Simulation summary

revPBE run on TaTiN₂ in P4/mmm, +2.4% (001) biaxial strain (remark: doubtful) finished: elastic strain energy = 23.86 meV per atom
MEAM (force field) run on Co5Pd3 in P-6m2, +0.5% uniaxial strain along [0001] finished: elastic strain energy = 0.246 meV per atom, longitudinal stress in uniaxial tension (+) or compression (−) = 1.246 GPa
GGA-PBEsol run on SnSi₃C₂Ge₂ in Pmm2, +1.6% (001) biaxial strain (remark: doubtful) finished: elastic strain energy = 3.367 meV per atom
PET-MAD-S 1.6 (machine-learned potential) run on ordered NiGe₀.₅Si₀.₅ in Pmc2₁, +0.5% (010) biaxial strain finished: elastic strain energy = 0.442 meV per atom, mean in-plane stress σ_∥ (positive = tensile) = 1.083 GPa
PET-MAD-S 1.6 (machine-learned potential) run on CuGaSe2 in P4/mmm, -3% uniaxial strain along [001] finished: elastic strain energy = 5.933 meV per atom, longitudinal stress in uniaxial tension (+) or compression (−) = -3.700 GPa
GGA-PBE run on TlInP₂ in R3m, (112̄0) biaxial strain, ε_∥ = +2%, ε_⊥ = 0 finished: elastic strain energy = 8.206 meV per atom, mean in-plane stress σ_∥ (positive = tensile) = 2.289 GPa
LDA+U run on ordered Hf₀.₅Ti₀.₅O₂ in I4̄m2, +2% (001) biaxial strain finished: elastic strain energy = 9.783 meV per atom, mean in-plane stress σ_∥ (positive = tensile) = 6.302 GPa
PET-OMat-S+D3(BJ) (machine-learned potential) run on tungsten disulfide in P6₃/mmc, -0.5% (0001) biaxial strain finished: elastic strain energy = 0.752 meV per atom, mean in-plane stress σ_∥ (positive = tensile) = -1.384 GPa
GGA-PBEsol run on potassium hexafluorotitanate in P3̄m1, [112̄0]–[11̄00] shear strain: +1.5% finished: elastic strain energy = 0.200 meV per atom, shearing stress = 0.270 GPa
CHGNet 0.3.0 (machine-learned potential) run on TaMoNbWN4 in Pmm2, +4.5% shear strain between [100] and [010] finished: elastic strain energy = 4.099 meV per atom, shearing stress = 2.607 GPa
PET-OMat-S (machine-learned potential) run on InGa₂N₃ in P3m1, [112̄0]–[0001] shear strain: +2.25% finished: elastic strain energy = 1.389 meV per atom, shearing stress = 1.496 GPa
GGA-PBEsol run on IGZO in R3m, +2% (0001) biaxial strain finished: elastic strain energy = 6.944 meV per atom, mean in-plane stress σ_∥ (positive = tensile) = 4.784 GPa
PET-OMAD-S (machine-learned potential) run on TiCoCuAl in P4mm, +1% strain applied along the [100] axis finished: elastic strain energy = 0.396 meV per atom, longitudinal stress in uniaxial tension (+) or compression (−) = 0.980 GPa
PBE+D3 run on lanthanum gallate in Imma, +0.75% strain applied along the [001] axis finished: elastic strain energy = 0.530 meV per atom, longitudinal stress in uniaxial tension (+) or compression (−) = 1.881 GPa
PET-OMat-S (machine-learned potential) run on X1-LSO, (001) biaxial strain, ε_∥ = -2.25%, ε_⊥ = 0 finished: elastic strain energy = 15.45 meV per atom, mean in-plane stress σ_∥ (positive = tensile) = -9.454 GPa
r²SCAN run on Pb₂Sn₂TeSSe₂ in P4/mmm, +1.5% (100) biaxial strain finished: elastic strain energy = 3.271 meV per atom, mean in-plane stress σ_∥ (positive = tensile) = 1.117 GPa